adsorbed Pt 3-mer on O-modified Mo(110) (2×1 adlayer, θ = 1/2, threefold-coordinated sites), minimum-energy geometry found, adsorbate–surface reaction allowed | r2SCAN+rVV10 (remark: this method missed its lab check; may include a change of the surface itself; it reacts with the surface, and a lower structure may well be missing) | island binding energy per atom with respect to well-separated adatoms (> 0 if bound) 0.45 eV
GaN (gallium mononitride), Li–Mg defect pair (Li_Ga–Mg_Ga), spin magnetic moments of 1 and 2 μB in charge states 0 and -1, respectively, metastable in charge state -1 | HSE06 (remark: from an extrapolated curve; such barriers missed their lab check, and real ones can be far lower) | ΔE_b for e⁻ capture (Marcus), initial charge state 0 0.08 eV | E_b,p (classical, CC diagram, q = -1 before capture) 1.08 eV | nonradiative hole capture barrier in the Marcus approximation, charge state -1 before capture 0.68 eV
amorphous In-Ga-Zn oxide (In:Ga:Zn = 5:1:3), In atom (bonded to 6 O; 3.71 Å from the defect) at an O vacancy with one H 2.4 Å away (charge -1; as H on metal; the missing O was bonded to 2 In, 1 Ga and 1 Zn; the metals nearest to the vacant site are In at 1.5 Å, In at 1.8 Å, Zn at 2.6 Å, Ga at 2.9 Å and Zn at 3.7 Å) | r²SCAN (remark: such values missed their lab check, which had only other elements; a learned potential made the glass; it may ionize in a larger cell; metals trap two of the electrons, and in HSE06 such forms are almost never as stable as charge +1) | C_Q(¹¹⁵In) 130 MHz | asymmetry η_Q of the quadrupole coupling tensor 0.21
atomic F adsorbed on Si-terminated Mo3Si(110) precovered with 17.7 F per nm², 1.35 nm² cell | rev-vdW-DF2 (remark: the surface itself rearranges; the layer rearranges into a higher form than its reference, and a lower one may exist) | q_ads (Bader) -0.81 e | ΔΦ (after minus before adsorption) 0.13 eV | highest adsorbate normal-mode frequency (harmonic approximation) 511 cm-1